TiMnNi4Cu3Al5 (space group R3m), (11-20) surface by r2SCAN meta-GGA (remark: on (11−20), N next to Cu and Ti, H to Ni and Ti) => energy of NH3's fragments side by side in r2SCAN -1.40 eV
barium strontium arsenide BaSr2As2 (space group P-3m1), (01-11) surface by r2SCAN meta-GGA (remark: on (01−11), N next to Sr, H to As) => energy of NH3's fragments side by side in r2SCAN -0.23 eV
Ge1 O2 Pb1 Sr6 (space group Fm-3m), (110) surface by r2SCAN meta-GGA (remark: on (110), N next to Sr, H to O) => energy of NH3's fragments side by side in r2SCAN -0.98 eV
chromium nickel silicide CrNi14Si (space group Pmmm), (011) surface by r2SCAN meta-GGA (remark: on the CrNi7 side of (011), next to Cr and Ni) => energy of NH3's fragments side by side in r2SCAN -1.46 eV
Ca3Ag3Zn8 (space group Immm), (123) surface by r2SCAN meta-GGA (remark: on (123), N next to Ca and Zn, H to Ag, Ca and Zn) => energy of NH3's fragments side by side in r2SCAN -0.99 eV
yttrium gallium telluride Y4GaTe3 (space group P63/mmc), (10-10) surface by r2SCAN meta-GGA (remark: on (10−10), next to Ga and Y) => energy of NH3's fragments side by side in r2SCAN -1.56 eV
Fe3Al3Si2 (space group P-1), (10-1) surface by r2SCAN meta-GGA (remark: on (10−1), N next to Al, H to Al and Fe) => energy of NH3's fragments side by side in r2SCAN -1.48 eV
CrB-type ScSi (space group Cmcm), (010) surface by r2SCAN meta-GGA (remark: on (010), nearest to Sc) => energy of NH3's fragments side by side in r2SCAN -1.17 eV
As3 Sc4 Se1 (space group Cmmm), (010) surface by r2SCAN meta-GGA (remark: on the ScAs side of (010), N next to Sc, H to As) => energy of NH3's fragments side by side in r2SCAN 0.64 eV
intermetallic PrAu2Al2 (space group P4/nmm), (112) surface by r2SCAN meta-GGA (remark: on (112), nearest to Al) => energy of NH3's fragments side by side in r2SCAN -1.84 eV
Al4 As2 Si1 Te1 (space group I-4), (110) surface by r2SCAN meta-GGA (remark: on (110), N next to Al, H to Si) => energy of NH3's fragments side by side in r2SCAN -1.66 eV
HfTi3C3N (space group R3m), (01-18) surface by r2SCAN meta-GGA (remark: on the second side of (01−18), N next to Hf, H to C) => energy of NH3's fragments side by side in r2SCAN -1.01 eV
calcium yttrium gallium arsenide CaYGa2As3 (space group P3m1), (11-20) surface by r2SCAN meta-GGA (remark: on (11−20), N next to Ca and Y, H to As) => energy of NH3's fragments side by side in r2SCAN -1.26 eV
scandium nickel boride Sc3Ni13B2 (space group P6/mmm), (0001) surface by r2SCAN meta-GGA (remark: on the ScNi2 side of (0001), next to Ni and Sc) => energy of NH3's fragments side by side in r2SCAN -1.87 eV
C3 N2 Zr5 (space group R-3m), (10-110) surface by r2SCAN meta-GGA (remark: on (1 0 −1 10), N next to Zr, H to C) => energy of NH3's fragments side by side in r2SCAN -0.69 eV
calcium magnesium germanide CaMgGe (space group Pnma), (101) surface by r2SCAN meta-GGA (remark: on (101), N next to Ca and Mg, H to Ca and Ge) => energy of NH3's fragments side by side in r2SCAN -1.62 eV
C4 N1 Zr5 (space group R-3m), (10-110) surface by r2SCAN meta-GGA (remark: on (1 0 −1 10), N next to Zr, H to C) => energy of NH3's fragments side by side in r2SCAN -0.74 eV
VNi14Si (space group Pmmm), (011) surface by r2SCAN meta-GGA (remark: on the VNi7 side of (011), N next to V, H to Ni) => energy of NH3's fragments side by side in r2SCAN -1.29 eV
As1 K7 S1 Te1 (space group P63mc), (10-10) surface by r2SCAN meta-GGA (remark: on (10−10), N next to K, H to As) => energy of NH3's fragments side by side in r2SCAN -0.57 eV
N8 Nd4 Sm1 Ta2 Tb1 (space group C2), (20-1) surface by r2SCAN meta-GGA (remark: on the Nd2TbTaN3 side of (20−1), N next to Nd, H to N) => energy of NH3's fragments side by side in r2SCAN -1.12 eV
lithium scandium magnesium germanide Li2ScMg15Ge9 (space group F222), (331) surface by r2SCAN meta-GGA (remark: on the ScMg8 side of (331), N next to Sc, H to Ge and Mg) => energy of NH3's fragments side by side in r2SCAN -0.84 eV
titanium nickel silicide TiNi14Si (space group C2/m), (001) surface by r2SCAN meta-GGA (remark: on the TiNi8Si3 side of (001), next to Ni and Ti) => energy of NH3's fragments side by side in r2SCAN -1.72 eV
calcium silver silicide Ca2AgSi3 (space group Fmmm), (111) surface by r2SCAN meta-GGA (remark: on (111), N next to Ag and Ca, H to Si) => energy of NH3's fragments side by side in r2SCAN -0.61 eV
H1 N5 Ti4 (space group I4), (130) surface by r2SCAN meta-GGA (remark: on (130), N next to Ti, H to N) => energy of NH3's fragments side by side in r2SCAN -1.10 eV
manganese aluminum silicide MnAlSi (space group P4/nmm), (111) surface by r2SCAN meta-GGA (remark: on (111), N next to Al and Si, H to Mn) => energy of NH3's fragments side by side in r2SCAN -1.02 eV
beta-FeB (space group Pnma), (210) surface by r2SCAN meta-GGA (remark: on (210), next to B and Fe) => energy of NH3's fragments side by side in r2SCAN -1.33 eV
hafnium tantalum carbide HfTa3C4 (space group Pm-3m), (100) surface by r2SCAN meta-GGA (remark: on the TaC side of (100), N next to Ta, H to C) => energy of NH3's fragments side by side in r2SCAN -0.16 eV
barium zinc oxide Ba3ZnO (space group Cmcm), (010) surface by r2SCAN meta-GGA (remark: on (010), N next to Ba, H to O) => energy of NH3's fragments side by side in r2SCAN -0.30 eV
zinc manganese oxide ZnMnO2 (space group Pna21), (010) surface by r2SCAN meta-GGA (remark: on (010), N next to Mn, H to O) => energy of NH3's fragments side by side in r2SCAN -0.11 eV
Fe4AlSi3 (space group R3), (10-11) surface by r2SCAN meta-GGA (remark: on the FeAl side of (10−11), next to Al and Fe) => energy of NH3's fragments side by side in r2SCAN -1.31 eV
C3 Hf5 N2 (space group R-3m), (10-110) surface by r2SCAN meta-GGA (remark: on (1 0 −1 10), N next to Hf, H to C) => energy of NH3's fragments side by side in r2SCAN -0.81 eV
Co3 Ge3 Mn1 Ti1 W1 (space group Pmn21), (010) surface by r2SCAN meta-GGA (remark: on (010), next to Co and Mn) => energy of NH3's fragments side by side in r2SCAN -1.33 eV